Simulation summary

Calculations on SnSiN2O [Cc] with DFT-r2SCAN yield a ΔH<sub>f</sub> of -1.05 eV/atom.
With DFT-r2SCAN, we obtain for Ta3NbO10 [Pm] (remark: doubtful: it includes the strain energy of another functional's geometry) a ΔH<sub>f</sub> of -3.02 eV/atom.